Ba3CoC4 (C2/m) by r2SCAN meta-GGA -> nearest neighbours (C–C) 1.30 Å, nearest neighbours (Co–C) 1.82 Å, nearest neighbours (Ba–C) 2.91 Å
cubic MgRh2Al (Fm-3m) by r2SCAN meta-GGA -> nearest neighbours (Mg–Rh) 2.62 Å, nearest neighbours (Rh–Al) 2.62 Å
orthorhombic Sr2Rh4Bi3 (Cmce) by r2SCAN meta-GGA -> nearest neighbours (Rh–Bi) 2.72 Å, nearest neighbours (Sr–Rh) 3.00 Å
monoclinic NaNpI4 (C2/m) by r²SCAN+rVV10 -> nearest neighbours (Np–I) 3.07 Å, nearest neighbours (Na–I) 3.16 Å
rhombohedral Li3TeSe3Cl (R3m) by r²SCAN+rVV10 -> nearest neighbours (Li–Cl) 2.29 Å, nearest neighbours (Te–Se) 2.51 Å
C20H28N2O10 (P-1) by r²SCAN+rVV10 -> nearest neighbours (H–O) 0.97 Å, nearest neighbours (H–N) 1.01 Å, nearest neighbours (C–H) 1.08 Å, nearest neighbours (C–O) 1.22 Å, nearest neighbours (C–C) 1.38 Å
tetragonal FeAlGe (P4/nmm) by r2SCAN meta-GGA -> nearest neighbours (Fe–Ge) 2.47 Å, nearest neighbours (Fe–Al) 2.52 Å
rhombohedral Rb3TlCe3S8 (R-3m) by r²SCAN+rVV10 -> nearest neighbours (Ce–S) 2.80 Å, nearest neighbours (Tl–S) 2.81 Å, nearest neighbours (Rb–S) 3.33 Å
RbInUCl6 (P-31c) by r²SCAN+U -> nearest neighbours (U–Cl) 2.64 Å, nearest neighbours (In–Cl) 3.17 Å, nearest neighbours (Rb–Cl) 3.33 Å
tetragonal TiNi9In2 (P4/mmm) by r2SCAN meta-GGA -> nearest neighbours (Ni–Ni) 2.51 Å, nearest neighbours (Ti–Ni) 2.51 Å, nearest neighbours (Ni–In) 2.59 Å
Li3Ni2Co2O8 (P-1) by r²SCAN+U -> nearest neighbours (Co–O) 1.85 Å, nearest neighbours (Ni–O) 1.89 Å, nearest neighbours (Li–O) 2.02 Å
triclinic Cu2Zn3(AsO4)4 (P1) by r2SCAN meta-GGA -> nearest neighbours (As–O) 1.64 Å, nearest neighbours (Cu–O) 1.79 Å, nearest neighbours (Zn–O) 1.91 Å
orthorhombic Ti5In (Cmmm) by r2SCAN meta-GGA -> nearest neighbours (Ti–Ti) 2.83 Å, nearest neighbours (Ti–In) 2.92 Å
monoclinic NaCm2F8 (C2/m) by r2SCAN meta-GGA -> nearest neighbours (Cm–F) 2.27 Å, nearest neighbours (Na–F) 2.27 Å, nearest neighbours (F–F) 2.35 Å
monoclinic K3Tl2AgCl6 (C2/m) by r²SCAN+rVV10 -> nearest neighbours (Ag–Cl) 2.81 Å, nearest neighbours (K–Cl) 3.03 Å, nearest neighbours (Tl–Cl) 3.14 Å
tetragonal Tl4WO5 (I4/m) by r2SCAN meta-GGA -> nearest neighbours (W–O) 1.92 Å, nearest neighbours (Tl–O) 2.54 Å